Computed values

According to r2SCAN+U, MnCoBi2O6 (C2/c, no. 15) has a CB to CB+1 separation ΔE at the CBM k-point of 0.72 eV, a minimum VB1–VB2 splitting over states near the VBM of 0.00 eV, an effective hole mass mh* along the direction of smallest mass of 2.39 m_e, a hole effective mass in the heaviest direction of 5.81 m_e, an absolute VBM offset between spin channels of 0.06 eV and a splitting between the top two valence bands at the VBM of 0.14 eV.

At the r2SCAN+DMFT at 600 K with a fixed double counting level, CoErB4 (Pbam, no. 55) (double counting: fixed, bands: r2scan, kelvin: 600, wavelength: 5000) (remark: 4f levels left out) shows an Eg from paramagnetic DMFT optics of 0.0 eV, a reflectivity at 5000 nm (DMFT) of 80 %, a DMFT absorption coefficient at 5000 nm of 21.0 per μm, a DMFT optical spectral weight below 0.5 eV relative to band theory of 93 %, a DMFT solar absorptance of a flat surface of 53 % and a light transmittance τv (metal film, thickness 10 nm, DMFT) of 31 %.

At the Boltzmann equation in r2SCAN+U level, molybdenum(III) oxide (R-3c, no. 167) (temperature: 300) shows a mean phonon Γ/ω at room temperature (r2SCAN+U BTE) of 0.81 % and a relative contribution of phonon coherences to the lattice thermal conductivity at room temperature (BTE, r2SCAN+U) of 0.77 %.

At the r2SCAN+rVV10 level, Bi2SnCs5P (Pnma, no. 62) shows a volume per atom of 44.6 Å^3/atom.

At the DFT (r2SCAN) level, Zn2NdSi2 (I4/mmm, no. 139) shows a K0 of 92 GPa.

At the DFT (r2SCAN) level, 1T-Ta2CS2 (P-3m1) shows a magnetic moment of 0.00 μB per atom.

According to r2SCAN+rVV10, from the optical spectrum, Pd4Mg4Li2GeSb3 (Cmm2, no. 35) has a plasma frequency of the conduction electrons of 4.78 eV.

At the r2SCAN+U level, Mn3O4 (I41/amd) shows a K0 of 142 GPa. Experimentally, Mn3O4 (I41/amd) has a bulk modulus of 137.4 GPa.

At the r2SCAN, of the electrons alone, at long wavelengths level, CaAlO4B (Pccn, no. 56) shows an optical birefringence of 0.048 and a refractive index n of 1.598.

According to anisotropic Eliashberg theory in PBEsol, ScAsS (P3m1) has an anisotropic Eliashberg Tc of 1.9 K.

At the hybrid DFT (HSE06) level, Ti3Tb4O12 (P-1, no. 2) (remark: 4f levels left out) shows a computed energy band gap of 4.44 eV.

At the the bands' velocities (r2SCAN, with PBEsol's spin-orbit correction) level, ordered Hf0.5Ti0.5N (P6_3/mmc, no. 194) (spin-orbit: if heavy) shows a ħω_p (r2SCAN, incl. any SOC correction) of 3.34 eV.